First-principles data

crystal & case & method & remark & result \\
\hline
perovskite-phase BaTiO3 with Hf occupying 2 of the Ti sites in 8 formula units & one SQS realization, zero-stress geometry, s.g. Cm & r2SCAN+rVV10 & not checked against measurements & O weight at the valence band maximum (VBM) 0.99; CBM Ti fraction 0.84; CBM Hf fraction 0.07; CBM O fraction 0.07 \\
amorphous HfO2 with 6.7 OH per 100 Å² of surface & reaction O-H* + HfCl4 → O-HfCl3* + HCl at a full inhibitor layer of benzenethiol (bound by PhSH + OH* → C6H5S* + H2O; 4.2 per nm²), less one molecule per cell,, 1.19 nm² supercell, gas pressure 10 Pa & transition-state theory on ωB97M-V//r2SCAN+rVV10 & not checked against measurements; a higher saddle may lie on the way; no saddle was found; one patch of a glass that a learned potential made; the products lie above the transition state; with estimated vibrations & log10 of the net turnover frequency in s⁻¹ at 150 °C, neglecting competing reactions -6.2; log10 of the net turnover frequency in s⁻¹ at 250 °C, neglecting competing reactions -2.1; log10 of the net turnover frequency in s⁻¹ at 350 °C, neglecting competing reactions -1.2 \\
Ga2O3 in the amorphous phase & Ga atom (neighbours O at 1.84, 1.87 and 1.90 Å; nearest metal Ga at 3.07 Å; 1.71 Å from the defect) with the most spin in its sphere at an O vacancy holding one H (charge 0; as H on metal; the missing O was bonded to 3 Ga; nearest metals Ga at 1.7 Å, Ga at 1.9 Å, Ga at 2.5 Å, Ga at 3.3 Å and Ga at 3.3 Å) & r²SCAN & not checked against measurements; a learned potential made the glass; this method's Ga and In couplings were 30 to 70% too small in two measured radicals; the isotropic part lacks core polarization; this form is never the stable one in HSE06 & ⁶⁹Ga isotropic hyperfine coupling constant 3974 MHz; ⁶⁹Ga hyperfine tensor eigenvalue closest to zero 3888 MHz; principal ⁶⁹Ga hyperfine coupling constant of intermediate magnitude 3888 MHz; ⁶⁹Ga hyperfine principal value (largest in magnitude) 4145 MHz \\
the reaction CCCC* → CCC* + C* on Si-terminated C54-TiSi2(111) & - & rev-vdW-DF2 & not checked against measurements; the surface itself rearranges & energy change of the surface reaction, each species adsorbed on its own -0.51 eV \\
CCHCHCHCCHCHC adsorbed on Rh(111) precovered with 6.0 O per nm² & 1.01 nm² cell & optB88-vdW//rev-vdW-DF2 & the same calculation in rev-vdW-DF2 missed its lab check on clean surfaces; the layer rearranges into a higher form than its reference, and a lower one may exist & formation energy referenced to gas-phase CH4 and H2 9.62 eV; change in E_ads with respect to the pristine surface (positive = less strongly bound) 1.95 eV \\
amorphous indium gallium zinc oxide with an atomic ratio of In:Ga:Zn = 1:3:2 & O atom (bonded to 1 In and 2 Ga; 3.57 Å from the defect) at interstitial H (charge +1; as a hydroxyl; nearest metals Zn at 2.4 Å, In at 2.5 Å, In at 2.8 Å, Ga at 2.9 Å and Zn at 2.9 Å) & r²SCAN & such values missed their lab check; a learned potential made the glass; the sign means little, as η is near 1 & C_Q(¹⁷O) -3.96 MHz; quadrupolar asymmetry parameter ηQ 0.91 \\
C–Rb pair (neutral atoms, isolated) & lowest-lying state found, central collision (b = 0), energy in the centre-of-mass frame & scalar-relativistic PBE0 & not checked against measurements & distance of closest approach r0 at E = 1 eV 1.799 Å; distance of closest approach r0 at E = 3 eV 1.596 Å; distance of closest approach r0 at E = 10 eV 1.323 Å; distance of closest approach r0 at E = 30 eV 1.083 Å; distance of closest approach r0 at E = 100 eV 0.832 Å; distance of closest approach r0 at E = 300 eV 0.598 Å \\
gaseous Ir(MeCp)(C2H4) & name: (ethylene)(methylcyclopentadienyl)iridium & ωB97X-D3(BJ) & - & distance from the Ir centre to the nearest ligand C atom 2.062 Å; longest centre–ligand distance r_max(Ir–C) 2.248 Å; C2H4-Ir-MeCp angle 155 degrees \\